Calculated properties

## Sc2O3 (scandium oxide) [#160], (11-20) surface plane, 10.2 Å thick layer
DFT (PBEsol) results
IP: 5.30 eV

## Ca2N [R-3m], (11-20) surface, 8.9 Å film
DFT-LDA results
remark: doubtful: it includes the strain energy of another functional's geometry
surface energy: 0.96 J m-2

## GaAlWO6 [#113], (1 0 0) surface plane, 6.9 Å thick layer
DFT (PBEsol) results
remark: doubtful: it includes the strain energy of another functional's geometry
surface energy: 1.34 J m-2

## BaSrTi2Te6 [P-6m2]
MACE-MPA-0 (machine-learned potential) results
formation energy from the elements: -1.04 eV per atom

## AuGaAl [I-4m2], neutral Au-on-Ga antisite, under +4.5% of biaxial strain in the (001) plane, 24-atom cell
rev-vdW-DF2 results
DOS near EF (about ±0.4 eV): 0.323 states/eV per atom

## alpha-cristobalite-like CO2 [P41212], (100) surface, 8.1 Å film
HSE06@PBE results
electron affinity (EA): 2.73 eV

## PtNiGe [#59], (0 1 0) surface plane, 11.0 Å thick layer
r2SCAN meta-GGA results
DOS near EF (about ±0.2 eV): 0.541 states/eV per atom

## Mn4Sb3As [#187]
DFT (PBE) results
DOS near EF (about ±0.4 eV): 0.666 states/eV per atom
near-EF spin polarization: -15.65 %
maximum local spin moment: 3.257 μB

## In3GaP3Sb [#6], neutral In_i, calculated in a cell of 32 atoms
HSE06 hybrid DFT results
remark: doubtful
net spin magnetic moment per cell: 0.000 μB
maximum local spin moment: 0.000 μB

## LiYNCl [R3m], (11-20) surface, 7.0 Å film
DFT (PBE) results
electron affinity (EA): 1.75 eV

## CoAg [R-3m]
DFT (PBE) results
net magnetization: 0.88 μ_B/atom

## Ta5NbC6 [P2/m], Hf substituting for Ta (site 3 of 3), 1 in 10
DFT (PBE) results
unit-cell edge length a: 5.503 Å
lattice constant b: 3.176 Å
c: 7.777 Å
average distance from the impurity site to the 6 nearest atoms: 2.273 Å
relative change in volume per atom: 0.807 %

## SnGeSe4 [P2/m], sheet, 1 layer
PET-OMat-S (machine-learned potential) results
remark: doubtful: it includes the strain energy of another functional's geometry
formation energy from the elements: -0.21 eV per atom

## ZrTi3O8 [#65]
DFT-LDA results
calculated electronic band gap: 1.97 eV

## Bi3Sb3Se4Te5, neutral Se_Te (site 5 of 5) in a sheet, calculated in a cell of 30 atoms
DFT (PBE) results
remark: doubtful
electron affinity (EA): 4.53 eV

## CaMgGe2Si2 [#160]
DFT (PBEsol) results
DOS near EF (about ±0.2 eV): 0.210 states/eV per atom
Hill-averaged shear modulus GH: 36.50 GPa
E_Hill: 91.34 GPa
C11: 123.0 GPa
C12: 46.40 GPa
C13: 32.40 GPa